Simulation summary

At the r2SCAN level, Si-site Hf next to H in an interstitial position in quartz (silica) (No. 154) (net spin moment: 1 μB for charge 0, 0 μB for charge -1, metastable defect configuration for charge -1) (remark: one charge is never the lowest (negative U); such values missed their lab check) shows a reorganization energy in charge state 0, from the optimized geometry of charge state -1 of 1.85 eV and a reorganization energy in charge state -1, from the optimized geometry of charge state 0 of 2.03 eV.
According to r2SCAN with half a core hole, the mean spectrum of 8 random O atoms in amorphous InGaZnO_x (In/Ga/Zn molar ratio 10/1/1) (pristine structure from quench run 3, 1 eV line broadening, absolute energy scale set by the measured peak of ZnO) (remark: such values missed their lab check; a learned potential made the glass) has an O K-edge absorption onset at a cross section of 0.25 Mb of 531.36 eV, a spectral centroid E_c of the oxygen K-edge absorption in the range 528 to 548 eV of 538.56 eV, a 1st peak energy in O K-XANES (of 3 peaks) of 533.4 eV, an O K-edge absorption peak energy (2nd of 3 peaks) of 535.8 eV and an energy position of peak 3 of 3 in the O K-edge absorption spectrum of 538.6 eV.
According to PBEsol, Ag_4 on clean InP(110) (lowest-lying isomer found, unreacted with the support) (remark: the same calculation in r2SCAN+rVV10 missed its lab check; an atom lies within the surface) has a cluster binding energy per atom vs. separated adatoms on the surface (positive = bound) of 0.57 eV, an E_detach (one atom to an isolated adatom) of 0.98 eV, an excess energy per atom relative to the bulk metal of 0.57 eV, a cohesive energy per atom of the adsorbed cluster, including its bonding to the surface, vs. free atoms (positive = bound) of 2.52 eV and an energy to split into supported clusters of 2 and 2 atoms of 0.28 eV.
According to optB88-vdW//rev-vdW-DF2, the reaction Ir(EtCp)(cod)* + O* → Ir(cyclo[CCH2CH2CHCHCH2CH2CH])(EtCp)* + OH* on Ir(111) (cod: 1,5-cyclooctadiene) (remark: the same calculation in rev-vdW-DF2 missed its lab check; a lower path, on which other bonds change too, may exist) has an E_TS − E_IS, with the reactants adsorbed separately as the initial state of 1.01 eV.
At the PBE0-D3(BJ)//ωB97X-D3(BJ) level, the homogeneous gas reaction in which Si(OCH₃)₄ and Al(CH₃)₃ swap ligands to yield Si(CH₃)(OCH₃)₃ and Al(CH₃O)(CH₃)₂ (remark: not checked against measurements) shows a 298 K reaction enthalpy of -30.7 kJ/mol.
At the r2SCAN+rVV10 level, SiH2I2 adsorbed on bare Ru(0001) (coverage 0.99 per nm², reacted: split into Si (on Ru), 2 × H (on Ru) and 2 × I (on Ru), 2 Si-H and 2 I-Si bonds opened) shows a net Bader charge of the original adsorbate species of -0.29 e and an adsorbate-induced work function change of -0.63 eV.
At the harmonic transition-state theory on rev-vdW-DF2 level, the bond-breaking step MoCl₄* → MoCl₃* + chlorine adatom on molybdenum (110) with a preadsorbed NH density of 7.1 nm⁻² (1.12 nm² of surface per periodic cell) (remark: this method missed its lab check on clean surfaces' barriers; the layer rearranges into a higher form than its reference, and a lower one may exist; it may split as it lands; the layer has a lower arrangement that the search missed; the barrier may be far too high, as the path may not begin at the reactant's lowest pose; the search may have missed a lower arrangement of the layer; may be too fast, as any rise to the separated fragments isn't counted) shows a log10 of the forward rate coefficient in s⁻¹ at 200 °C of 8.7, a log10 of the forward rate coefficient in s⁻¹ at 300 °C of 9.4 and a log10 of the forward rate coefficient in s⁻¹ at 400 °C of 9.9.
According to r2SCAN + T-matrix and Boltzmann transport, Mg on Sn's site in rutile SnO2 (P42/mnm) (charge -2, no free-carrier scattering, 1e20 defects/cm³, averaged over directions) (remark: this method missed its lab check on dopants that give free carriers; the defect's scattering is probably a little low) has a 300 K lattice thermal conductivity with phonon MFPs boundary-limited to 20 nm of 10.3 W/(m K), a 300 K lattice thermal conductivity with phonon MFPs boundary-limited to 100 nm of 18.8 W/(m K) and a 300 K lattice thermal conductivity with phonon MFPs boundary-limited to 1000 nm of 29.4 W/(m K).
At the PBEsol ΔSCF on r2SCAN+rVV10 geometries level, a C atom (bonded to H and 2 C, and to W of the surface; C-C 1.44 to 1.46 Å, C-surface W 2.51 Å) of intact adsorbed pyridine on clean (110) surface of tungsten (coverage 0.88 × 10¹⁴ cm⁻²) (remark: not checked against measurements) shows a core-level C 1s binding-energy shift (relative to C bonded to H and 2 C in gaseous pyridine, 1.39 and 1.39 Å from its heavy neighbours, after adding the adsorbate-free surface's work function) of -1.51 eV.
According to ωB97M-V//ωB97X-D3(BJ), gaseous FeBr2 (name: iron dibromide) has a Fe 3d contribution to the hole orbital after ionisation without geometry relaxation of 100 % and an rms radius of the orbital vacated by ionization without geometry relaxation of 0.7 Å.
At the r2SCAN+rVV10 level, the reaction Si-O + H2 → Si-H + H-O of one molecule with one Si-O bond in phosphosilicate glass (PSG) with P:Si = 1:8 (Si₃₂P₄O₇₄ model) (site selected as typical, Si–O distance 1.63 Å, first shell of 4 O for the attacked Si and 2 Si for the leaving O, Si–O–Si = 130°) (remark: not checked against measurements; the glass is a bond-switching model) shows an insertion energy of the intact molecule from the gas phase to a site beside the bond in the empty glass of -0.11 eV.
According to r2SCAN, N on O's site in amorphous Ga-Zn oxide (Ga:Zn = 1:1) (at an O site originally bonded to Ga at 1.83 Å, Ga at 1.84 Å, Zn at 1.98 Å, Fermi level at the conduction band minimum, against ½N2 and ½O2) (remark: a learned potential made the glass; not checked against measurements, and a related check on crystals missed; one site in one model; the holes would rather be in the valence band) has an energy required to form the defect in charge state +1 of 6.81 eV.
According to r2SCAN on r2SCAN+rVV10 geometries, one Kr atom in hydrogenated amorphous silicon carbonitride (SiCN:H) with 21% H (modelled as Si46N32C26H28) (remark: not checked against measurements; the glass is a bond-switching model) has a 5-cell median of the bottleneck energy on the easiest permeation path through the glass, relative to the permeant in vacuum of 3.79 eV.
According to PBE0-D3(BJ)//ωB97X-D3(BJ), electron-impact ion-pair formation from gas-phase PH₂(CF₃) producing PH₂⁻ and CF₃⁺ (remark: not checked against measurements) has a thermodynamic threshold (T = 0 K) of 10.86 eV.
According to LAK + defect scattering theory, Al-site Ti in Al₃Ru₂ (No. 139) (Al (2a) site) (remark: not checked against measurements) has a direction-averaged residual resistivity per atomic percent in the dilute limit of 25.8 μΩ cm per at.%.
According to rev-vdW-DF2, an adlayer of NO on Si-terminated hexagonal MoSi2(10-11) (1.07 nm² cell) (remark: not checked against measurements; the surface itself rearranges; at best metastable in rev-vdW-DF2; a structure isn't fully relaxed) has an adsorption energy per adsorbate averaged over the adlayer, 10.3 per square nanometre, negative if bound of -1.71 eV.